Computed values

InGaZnO₄ (amorphous, quench rate = 3 K/ps), In atom (bonded to 5 O; 2.48 Å from the defect) at interstitial H (charge +1; as a hydroxyl; nearest metals Zn at 2.4 Å, Zn at 2.4 Å, In at 2.5 Å, Ga at 2.6 Å and Ga at 2.9 Å)
functional: LAK on r2SCAN geometries
remark: such values missed their lab check, which had only other elements; a learned potential made the glass; includes a lasting rearrangement of the glass
C_Q (e²qQ/h) of ¹¹⁵In: 228 MHz

amorphous In-Zn oxide (In:Zn = 1:5), In atom (bonded to 5 O; 3.42 Å from the defect) at an O vacancy holding one H (charge -1; as H on metal; the missing O was bonded to 4 Zn; nearest metals Zn at 1.8 Å, Zn at 1.9 Å, Zn at 2.1 Å, Zn at 2.7 Å and Zn at 3.1 Å)
functional: r2SCAN
remark: such values missed their lab check, which had only other elements; a learned potential made the glass; it may ionize in a larger cell; metals trap two of the electrons, and in HSE06 such forms are almost never as stable as charge +1
C_Q (e²qQ/h) of ¹¹⁵In: 178 MHz
electric-field-gradient (EFG) asymmetry η: 0.81

amorphous 3:1:1 indium-gallium-zinc oxide, In atom (bonded to 5 O; 2.63 Å from the defect) at interstitial H (charge +1; as a hydroxyl; nearest metals In at 2.6 Å, In at 2.7 Å, Zn at 2.9 Å, In at 2.9 Å and In at 3.1 Å)
functional: r2SCAN
remark: such values missed their lab check, which had only other elements; a learned potential made the glass; the sign means little, as η is near 1
C_Q (e²qQ/h) of ¹¹⁵In: 212 MHz
electric-field-gradient (EFG) asymmetry η: 1

a-InZnO (In:Zn = 5:1), In atom (bonded to 5 O at 2.07 to 2.26 Å), sample 2, generated by quenching, no defect introduced
functional: r2SCAN with semicore states
remark: such values missed their lab check, which had only other elements; a learned potential made the glass
C_Q (e²qQ/h) of ¹¹⁵In: -213 MHz

amorphous 4:2:3 indium-gallium-zinc oxide, In atom (bonded to 5 O at 2.09 to 2.24 Å), sample 4, generated by quenching, no defect introduced
functional: r2SCAN with semicore states
remark: such values missed their lab check, which had only other elements; a learned potential made the glass
C_Q (e²qQ/h) of ¹¹⁵In: -247 MHz

amorphous 3:2:1 indium-gallium-zinc oxide, In atom (bonded to 6 O at 2.00 to 2.41 Å), sample 1, generated by quenching, no defect introduced
functional: LAK on r2SCAN geometries
remark: such values missed their lab check, which had only other elements; a learned potential made the glass; the sign means little, as η is near 1
C_Q (e²qQ/h) of ¹¹⁵In: 161 MHz

amorphous In-Ga-Zn oxide (In:Ga:Zn = 3:1:2), In atom (bonded to 5 O at 2.07 to 2.18 Å) (the lower in coupling of 2 such), defect-free, quenched sample 5
functional: r2SCAN with semicore states
remark: such values missed their lab check, which had only other elements; a learned potential made the glass
C_Q (e²qQ/h) of ¹¹⁵In: 171 MHz

glassy In₂O₃, In atom (bonded to 5 O; 3.13 Å from the defect) at an O vacancy (charge 0; the missing O was bonded to 3 In; nearest metals In at 1.9 Å, In at 2.4 Å, In at 3.1 Å, In at 3.7 Å and In at 3.8 Å)
functional: LAK on r2SCAN geometries
remark: such values missed their lab check, which had only other elements; a learned potential made the glass; the structure isn't a minimum in HSE06; it may ionize in a larger cell; includes a lasting rearrangement of the glass
C_Q (e²qQ/h) of ¹¹⁵In: 322 MHz

amorphous 10:1:1 indium-gallium-zinc oxide, In atom (bonded to 6 O; to 5 O without the defect; 2.76 Å from the defect) at interstitial H (charge -1; as a hydroxyl; nearest metals In at 2.5 Å, In at 2.6 Å, In at 2.8 Å, In at 2.8 Å and Zn at 3.4 Å)
functional: HSE06 on r2SCAN geometries
remark: such values missed their lab check, which had only other elements; a learned potential made the glass; it may ionize in a larger cell; metals trap two of the electrons, and in HSE06 such forms are almost never as stable as charge +1; the sign means little, as η is near 1
C_Q (e²qQ/h) of ¹¹⁵In: 159 MHz

amorphous 2:1:1 indium-gallium-zinc oxide, In atom (bonded to 6 O at 2.08 to 2.60 Å), sample 2, generated by quenching, no defect introduced
functional: r2SCAN with semicore states
remark: such values missed their lab check, which had only other elements; a learned potential made the glass
C_Q (e²qQ/h) of ¹¹⁵In: 107 MHz

amorphous In-Zn oxide (In:Zn = 2:1), In atom (bonded to 5 O; 2.83 Å from the defect) at interstitial H (charge -1; as H on metal; nearest metals Zn at 1.7 Å, In at 2.0 Å, Zn at 2.7 Å, In at 2.8 Å and In at 3.2 Å)
functional: r2SCAN
remark: such values missed their lab check, which had only other elements; a learned potential made the glass; usually not the lowest form at this charge; the sign means little, as η is near 1
C_Q (e²qQ/h) of ¹¹⁵In: 150 MHz
electric-field-gradient (EFG) asymmetry η: 0.90

amorphous In-Ga-Zn oxide (In:Ga:Zn = 5:1:3), In atom (bonded to 5 O and 1 H; to 5 O without the defect; 2.31 Å from the defect) at an O vacancy holding one H (charge +1; as H on metal; the missing O was bonded to 3 In and 1 Zn; nearest metals Zn at 1.6 Å, In at 2.1 Å, In at 2.6 Å, Zn at 3.0 Å and In at 3.0 Å)
functional: r2SCAN
remark: such values missed their lab check, which had only other elements; a learned potential made the glass
C_Q (e²qQ/h) of ¹¹⁵In: 309 MHz
electric-field-gradient (EFG) asymmetry η: 0.34

amorphous 2:2:1 indium-gallium-zinc oxide, In atom (neighbours O at 2.15, 2.18, 2.18, 2.18 and 2.31 Å; H at 1.89 Å; nearest metal Ga at 3.02 Å; 1.89 Å from the defect) at interstitial H (charge -1; as H on metal; nearest metals In at 1.9 Å, In at 1.9 Å, Zn at 3.0 Å, Ga at 3.3 Å and In at 3.4 Å)
functional: LAK on r2SCAN geometries
remark: such values missed their lab check, which had only other elements; a learned potential made the glass; usually not the lowest form at this charge
C_Q (e²qQ/h) of ¹¹⁵In: 97 MHz
electric-field-gradient (EFG) asymmetry η: 0.28

a-InZnO (In:Zn = 1:2), In atom (bonded to 5 O; 3.71 Å from the defect) at an O vacancy holding one H (charge +1; as H on metal; the missing O was bonded to 2 In and 2 Zn; nearest metals Zn at 2.0 Å, Zn at 2.1 Å, In at 2.1 Å, In at 2.4 Å and Zn at 3.4 Å)
functional: LAK on r2SCAN geometries
remark: such values missed their lab check, which had only other elements; a learned potential made the glass
C_Q (e²qQ/h) of ¹¹⁵In: 98 MHz

a-InGaO (In:Ga = 2:1), In atom (bonded to 5 O; 3.47 Å from the defect) at interstitial H (charge -1; as H on metal; nearest metals In at 1.8 Å, In at 2.2 Å, In at 2.5 Å, In at 3.0 Å and In at 3.2 Å)
functional: r2SCAN
remark: such values missed their lab check, which had only other elements; a learned potential made the glass; usually not the lowest form at this charge; includes a lasting rearrangement of the glass
C_Q (e²qQ/h) of ¹¹⁵In: 290 MHz
electric-field-gradient (EFG) asymmetry η: 0.74

amorphous In-Ga-Zn oxide (In:Ga:Zn = 4:1:1), In atom (bonded to 6 O at 2.08 to 2.46 Å), defect-free, quenched sample 3
functional: HSE06 on r2SCAN geometries
remark: such values missed their lab check, which had only other elements; a learned potential made the glass
C_Q (e²qQ/h) of ¹¹⁵In: -118 MHz

a-InGaO (In:Ga = 1:2), In atom (bonded to 5 O; 3.89 Å from the defect) at an O vacancy holding one H (charge -1; as H on metal; the missing O was bonded to 4 In; nearest metals In at 2.0 Å, In at 2.1 Å, In at 2.2 Å, In at 2.8 Å and Ga at 3.3 Å)
functional: r2SCAN
remark: such values missed their lab check, which had only other elements; a learned potential made the glass; metals trap two of the electrons, and in HSE06 such forms are almost never as stable as charge +1
C_Q (e²qQ/h) of ¹¹⁵In: -137 MHz
electric-field-gradient (EFG) asymmetry η: 0.56

a-InGaO (In:Ga = 3:1), In atom (with a share of the trapped electrons; neighbours O at 2.11, 2.12, 2.17 and 2.19 Å; nearest metal Ga at 2.91 Å; 2.16 Å from the defect) at an O vacancy (charge 0; the missing O was bonded to 2 In and 1 Ga; nearest metals Ga at 1.6 Å, In at 2.2 Å, In at 2.6 Å, Ga at 3.0 Å and In at 3.6 Å)
functional: LAK on r2SCAN geometries
remark: such values missed their lab check, which had only other elements; a learned potential made the glass
C_Q (e²qQ/h) of ¹¹⁵In: -147 MHz
electric-field-gradient (EFG) asymmetry η: 0.82

amorphous 5:1:6 indium-gallium-zinc oxide, In atom (neighbours O at 2.01, 2.04, 2.22 and 2.51 Å; H at 1.89 Å; nearest metal In at 3.22 Å; 1.89 Å from the defect) at an O vacancy holding one H (charge +1; as H on metal; the missing O was bonded to 2 In and 2 Zn; nearest metals Zn at 2.0 Å, In at 2.2 Å, Zn at 2.2 Å, In at 2.3 Å and Ga at 3.7 Å)
functional: HSE06 on r2SCAN geometries
remark: such values missed their lab check, which had only other elements; a learned potential made the glass
C_Q (e²qQ/h) of ¹¹⁵In: -454 MHz
electric-field-gradient (EFG) asymmetry η: 0.21

amorphous 1:1:2 indium-gallium-zinc oxide, In atom (bonded to 6 O; 3.70 Å from the defect) at interstitial H (charge -1; as H on metal; nearest metals Zn at 1.7 Å, Zn at 1.8 Å, Ga at 2.2 Å, Zn at 2.9 Å and Zn at 3.1 Å)
functional: HSE06 on r2SCAN geometries
remark: such values missed their lab check, which had only other elements; a learned potential made the glass; usually not the lowest form at this charge; includes a lasting rearrangement of the glass
C_Q (e²qQ/h) of ¹¹⁵In: 373 MHz

a-InGaO (In:Ga = 1:1), In atom (bonded to 5 O; 3.55 Å from the defect) at interstitial H (charge -1; as H on metal; nearest metals Ga at 1.8 Å, In at 2.0 Å, In at 2.7 Å, In at 3.1 Å and In at 3.4 Å)
functional: HSE06 on r2SCAN geometries
remark: such values missed their lab check, which had only other elements; a learned potential made the glass; usually not the lowest form at this charge; includes a lasting rearrangement of the glass
C_Q (e²qQ/h) of ¹¹⁵In: -228 MHz

amorphous In-Ga-Zn oxide (In:Ga:Zn = 1:1:4), In atom (bonded to 5 O; 3.75 Å from the defect) at interstitial H (charge -1; as a hydroxyl; nearest metals Zn at 2.3 Å, In at 2.6 Å, Ga at 2.7 Å, In at 2.8 Å and Ga at 2.8 Å)
functional: HSE06 on r2SCAN geometries
remark: such values missed their lab check, which had only other elements; a learned potential made the glass; it may ionize in a larger cell; metals trap two of the electrons, and in HSE06 such forms are almost never as stable as charge +1
C_Q (e²qQ/h) of ¹¹⁵In: -238 MHz

a-InZnO (In:Zn = 1:3), In atom (bonded to 6 O at 2.11 to 2.40 Å), sample 2, generated by quenching, no defect introduced
functional: r2SCAN
remark: such values missed their lab check, which had only other elements; a learned potential made the glass
C_Q (e²qQ/h) of ¹¹⁵In: -199 MHz
electric-field-gradient (EFG) asymmetry η: 0.66